Simulation summary

* Zn2SeS [R3m]: DFT-r2SCAN band edge's slope at 300 K (conduction edge at a fixed lattice) -0.22 meV/K, band edge's zero point shift (conduction edge at a fixed lattice) -37 meV, band edge's shift at 300 K (conduction edge at a fixed lattice) -85 meV
* InSiTe3 [P-31m]: DFT-r2SCAN band edge's slope at 300 K (valence edge at a fixed lattice) 0.11 meV/K, band edge's zero point shift (valence edge at a fixed lattice) 17 meV, band edge's shift at 300 K (valence edge at a fixed lattice) 42 meV